Simulation summary

At the r2SCAN on HSE06 geometries level, La on Hf's site next to interstitial H in monoclinic HfO2 (space group P21/c) (charge -1, spin 1/2, about C1 symmetry, nucleus: O with 4 Hf at 2.12 to 2.22 Å, 2.15 Å from the atom with the most spin) (remark: this charge is never the stable one; in a test radical the isotropic part was over 25% off the all-electron value) shows an isotropic part of the ¹⁷O hyperfine tensor of -5.63 MHz and an anisotropic part b of the ¹⁷O hyperfine interaction (A∥ = a_iso + 2b) of -3.31 MHz. At the HSE06 level, an As–N defect pair (As_Si–N_O) in alpha-quartz silicon dioxide (charge +1, spin 1/2, about C1 symmetry, nucleus: O with 1 Si at 1.67 Å and 1 As at 1.68 Å, 2.78 Å from the atom with the most spin) shows an isotropic part of the ¹⁷O hyperfine tensor of -1.24 MHz, an anisotropic part b of the ¹⁷O hyperfine interaction (A∥ = a_iso + 2b) of -3.88 MHz, a ¹⁷O quadrupole coupling constant of -8.85 MHz, a η of 0.21, a Voronoi spin population of the atom of 0.017 electrons and a l = 1 component of the spin population in the atom's PAW sphere of 0.016 electrons.